Simulation summary

LiNiUS3 (space group P2_1/m) by r2SCAN → closest Ni–S contact distance 2.24 angstrom, closest Li–S contact distance 2.50 angstrom, closest U–S contact distance 2.70 angstrom
Y2Al2Ge (space group Cmcm) by r2SCAN → B_0 80 GPa
YWN3 (space group Pmc2_1) by r2SCAN → CBM effective mass 0.76 m0
Cs2AgScCl6 (space group Fm-3m) by r2SCAN+rVV10 → convex hull distance ΔE_hull 0.0 meV atom⁻¹, atomisation energy per atom 3.86 eV/atom, theoretical density 3.75 g/cc
Y2BiO2 (space group I4/mmm) by r2SCAN (remark: metallic, and in good metals electrons carry most of the heat) → bulk/shear modulus ratio 2.11, longitudinal elastic wave velocity (v_l) 4.24 km/s, transverse speed of sound 2.28 km/s, Debye-averaged speed of sound 2.55 km/s, characteristic Debye temperature Θ 279 K, minimum lattice thermal conductivity κ_min 0.66 W/m-K; vs observed: Debye temperature = 256 K (polycrystal, calorimetric, nominal x = 1.6 sample, low-temperature fit, specific heat)
α-rhombohedral B by r2SCAN+SOC → VB spin splitting 0.00 meV, spin-splitting parameter α of the valence band 0.00 eV Å, SOC-induced conduction-band spin splitting 0.00 meV, coefficient α of the linear-in-k spin splitting in the conduction band 0.00 eV Å
Ag2GaBSe4 (space group I-4) by r2SCAN → electron effective mass for density of states calculations 0.13 m0, effective density of states in the conduction band at 300 K 1.2e+18 cm⁻³, energy separation to the next conduction band 1.13 eV, hole mass 0.88 m0, hole DOS mass m_dh 2.3 m0, N_v at 300 K 8.6e+19 cm⁻³
Co3Sn(PO4)4 (space group Pm) by r2SCAN+U → CBM effective mass 26.00 m0
Na2TaNbSe4 (space group P-6m2) by HSE06 → calculated bandgap 0.91 eV
La2Pd4AuZn3 (space group P-4m2) by r2SCAN → mean imaginary part of the interband dielectric function from 800 to 2500 nm 43
azurite (Cu3(CO3)2(OH)2) by r2SCAN → total magnetic moment per atom 0.07 μB/atom
Ba4CaTe5 (space group R-3m) by r2SCAN+rVV10 → B_0 34 GPa